Simulation summary

Q: What does SCAN give for V2FeW in P4/mmm (remark: doubtful: it includes the strain energy of another functional's geometry)?
A: The enthalpy of mixing ΔH_mix from the Pm-3m end members VW and VFe is 83.52 meV atom⁻¹.